First-principles data

Crystal; Space group; System; Functional; Remark; Result
BiPdSe; P213; (001) slab, film 12.8 angstroms in thickness; GGA-PBEsol; -; vacuum work function 4.49 eV
Pd7Sc3; P-1; -; vdW-DF3-opt2; -; density of states within about 0.4 eV of the Fermi energy 0.337 states/eV per atom
rutile GeO2; -; Te-for-Ge substitution (Te_Ge), with 25% tellurium; HSE; -; "unit-cell edge length a 4.577 Å; lattice constant c 3.020 Å; average of the 6 shortest interatomic distances from the doping site 2.105 Å; volumetric strain based on volume per atom 13.71 %"
Ir2EuSi2; I4/mmm; (100) slab, film 8.1 angstroms in thickness; GGA-PBEsol; -; vacuum work function 4.22 eV
In5P3As2; R-3m; (11-20) surface, 5.8 Å film; r²SCAN; -; E_surf 0.65 J/m2
AsSeCl; P63mc; sheet, 2 layers; mTASK; doubtful; E_vac − E_CBM 6.13 eV
Ir2RuY4; R-3m; neutral Y monovacancy (V_Y) (7-fold site), 28-atom supercell; r2SCAN+SOC; -; density of states within about 0.4 eV of the Fermi energy 0.618 states/eV per atom
Mn3VTe8; -; neutral vanadium on the Mn site in a sheet, 36-atom supercell, elemental reference states; HSE; doubtful: it includes the strain energy of another functional's geometry; defect formation energy -0.67 eV
MgHg2ZnS4; P3m1; Cu substituting for Hg (site 2 of 2), 1 in 8; r²SCAN; -; "unit-cell edge length a 3.996 Å; lattice constant c 13.23 Å; average of the 4 shortest interatomic distances from the doping site 2.294 Å; volumetric strain based on volume per atom -2.801 %"
BaSr2Sc2O6; I4/mmm; Ca substituting for Sr, 1 in 6; HSE; doubtful: it includes the strain energy of another functional's geometry; substitutional energy 0.20 eV
In2AuNi2; P4/mbm; -; GGA-PBEsol; -; bulk modulus K 131 GPa
Ru2YbGe2; I4/mmm; neutral Yb monovacancy (V_Yb), 25-atom supercell; HSE12s; -; density of states within about 0.4 eV of the Fermi energy 0.393 states/eV per atom
CuAl2Se4; P-42m; neutral Al vacancy, 28-atom cell, from the pure elements; GGA-PBEsol; -; defect formation energy 3.08 eV
Mn6BGe2; P-62m; neutral Mn monovacancy (V_Mn) (14-fold site), 27-atom supercell, elemental reference states; HSE; doubtful: it includes the strain energy of another functional's geometry; defect formation energy 1.37 eV
AlNi9Hf2; P4/mmm; -; AM05; -; density of states within about 0.4 eV of the Fermi energy 0.741 states/eV per atom
Ta2NiO6; P42/mnm; Zn-for-Ta substitution (Zn_Ta), substitution level 1/8; HSE; doubtful; theoretical largest gap near EF 0.602 eV